PBE+D3(BJ) gives ordered Mg0.6Zn0.4Se (Immm, no. 71) a formation energy per atom of -0.98 eV atom⁻¹.

DFT-r2SCAN predicts that WZrO5 (I4mm, no. 107) (remark: doubtful: it includes the strain energy of another functional's geometry) has a formation energy per atom of -2.71 eV atom⁻¹.

revPBE gives CsAgO (I4/mmm) (started as I4/mmm) (remark: doubtful: it includes the strain energy of another functional's geometry) a formation energy per atom of -0.67 eV atom⁻¹.

MACE-MPA-0 (machine-learned potential) gives Pt3CaSrO8 (R3m, no. 160) a formation energy per atom of -1.51 eV atom⁻¹.

DFT-r2SCAN predicts that TaTi (Cmmm, no. 65) (remark: doubtful: it includes the strain energy of another functional's geometry) has a formation energy per atom of 0.08 eV atom⁻¹.

DFT-PBE predicts that GeSiS2Se2 (P1) (P1 order with 58% unlike pairs) (remark: doubtful: it includes the strain energy of another functional's geometry) has a formation energy per atom of -0.37 eV atom⁻¹.

MACE-MPA-0 (machine-learned potential) gives PdNi3Mn4 (Im-3m, no. 229) a formation energy per atom of -0.07 eV atom⁻¹.

DFT-PBE predicts that InAuTe (P63/mmc) (remark: doubtful: it relaxed to a cell whose proportions differ from the given one's by over 8%) has a formation energy per atom of -0.11 eV atom⁻¹.

AM05 gives cadmoselite (CdSe) a formation energy per atom of -0.59 eV atom⁻¹. In experiments on it, the formation enthalpy is -144.8 kJ/mol.

WC predicts that K2PbF4 (I4/mmm) (remark: doubtful: it includes the strain energy of another functional's geometry) has a formation energy per atom of -2.46 eV atom⁻¹.

PET-MAD-S 1.6 (machine-learned potential) gives Al2YInN4 (P3m1, no. 156) a formation energy per atom of -1.09 eV atom⁻¹.

DFT-r2SCAN predicts that high-temperature clinoenstatite (MgSiO3) (C2/c) (remark: doubtful: it includes the strain energy of another functional's geometry) has a formation energy per atom of -3.09 eV atom⁻¹. In experiments on MgSiO3 (enstatite, Pbca), the formation enthalpy is -1550 kJ/mol (298 K).

SevenNet-l3i5 (machine-learned potential) gives ReZnBa2O6 (Fm-3m, no. 225) a formation energy per atom of -2.13 eV atom⁻¹.

MACE-MPA-0 (machine-learned potential) predicts that Al3TiO6 (R3, no. 146) has a formation energy per atom of -3.07 eV atom⁻¹.

DFT (LDA) predicts that TaPtS2Se2 (C2/m) (remark: doubtful: it includes the strain energy of another functional's geometry) has a formation energy per atom of -0.53 eV atom⁻¹.

DFT-PBE predicts that In4YN5 (R-3m, no. 166) (remark: doubtful: it includes the strain energy of another functional's geometry) has a formation energy per atom of -0.09 eV atom⁻¹.

PBE+U predicts that K3CuMnO4 (Cmcm) has a formation energy per atom of -1.60 eV atom⁻¹.

DFT-PBE gives Cs3Na2Cl5 (P4/mmm) a formation energy per atom of -1.80 eV atom⁻¹.

DFT-r2SCAN predicts that CdSr2GeO5 (Pmm2, no. 25) has a formation energy per atom of -2.08 eV atom⁻¹.

LAK predicts that SrLi4Se2I2 (P4/mmm, no. 123) (remark: doubtful: it includes the strain energy of another functional's geometry) has a formation energy per atom of -1.54 eV atom⁻¹.

WC gives ordered Si1.5Ge1.5P4 (Pm, no. 6) (remark: doubtful: it includes the strain energy of another functional's geometry) a formation energy per atom of 0.13 eV atom⁻¹.

DFT (LDA) predicts that Bi2CuAgLi4 (R3m, no. 160) (remark: doubtful: it includes the strain energy of another functional's geometry) has a formation energy per atom of -0.32 eV atom⁻¹.

DFT-r2SCAN predicts that SnTiPb2O6 (P4/mmm, no. 123) (remark: doubtful: it includes the strain energy of another functional's geometry) has a formation energy per atom of -2.11 eV atom⁻¹.

PBE+U gives V3AgF10 (Fdd2, no. 43) a formation energy per atom of -2.94 eV atom⁻¹.

DFT-PBE gives LuYLa2O6 (P3m1, no. 156) a formation energy per atom of -3.44 eV atom⁻¹.

DFT-PBEsol predicts that KLaSn2O6 (P4/mmm) has a formation energy per atom of -2.22 eV atom⁻¹.

MACE-MPA-0 (machine-learned potential) gives Ta2HfO6 (P-3m1, no. 164) (remark: doubtful: it relaxed to a cell whose proportions differ from the given one's by over 8%) a formation energy per atom of -2.91 eV atom⁻¹.

SevenNet-l3i5 (machine-learned potential) gives ordered Cu2Sb0.75As0.25 (P4mm, no. 99) a formation energy per atom of 0.02 eV atom⁻¹.

DFT (LDA) predicts that SnGe2Te2Se (P1, no. 1) (remark: doubtful: it includes the strain energy of another functional's geometry) has a formation energy per atom of -0.19 eV atom⁻¹.

DFT-PBE predicts that Hf2ZrSe6 (Immm) has a formation energy per atom of -0.97 eV atom⁻¹.

DFT-PBE gives Pb2ZrSnO6 (I4/m) a formation energy per atom of -1.94 eV atom⁻¹.

DFT-PBE predicts that Pd3Co5Si2Ge2 (Pmm2, no. 25) has a formation energy per atom of -0.26 eV atom⁻¹.